When conversion of the ring species cyclo[CH2CH2CH2CH2CH]* to cyclo[CH2CH2CH2CHCH]* with release of H* onto Mo(111) is calculated with optB88-vdW//rev-vdW-DF2 (remark: the same calculation in rev-vdW-DF2 missed its lab check), the activation energy from the adsorbed reactant is 0.32 eV.

We ran optB88-vdW//rev-vdW-DF2 on the reaction HCOOH* → COOH* + H* on Ru(0001) precovered with 1.3 PhEt per nm² (1.59 nm² cell, PhEt: ethylbenzene) (remark: the same calculation in rev-vdW-DF2 missed its lab check on clean surfaces' barriers) and found that its activation energy from the adsorbed reactant is 0.35 eV and its reverse E_a relative to isolated adsorbed products is 1.33 eV.

When SiClN(CH3)2* → SiN(CH3)2* + Cl* on the Si-terminated (10-11) surface of hexagonal MoSi2 is calculated with optB88-vdW//rev-vdW-DF2 (remark: the same calculation in rev-vdW-DF2 missed its lab check), the activation energy from the adsorbed reactant is 0.56 eV.

We ran optB88-vdW//rev-vdW-DF2 on the reaction IrO(Cp)* → Ir(Cp)* + O* on Ir(111) (remark: the same calculation in rev-vdW-DF2 missed its lab check; the barrier may be far too high, as the path may not begin at the reactant's lowest pose) and found that its activation energy from the adsorbed reactant is 0.51 eV.